Simulation summary

At the DFT-r2SCAN level, cubic HfOSe (P2_13) shows a shear modulus of 61 GPa and a Young's modulus of 160 GPa.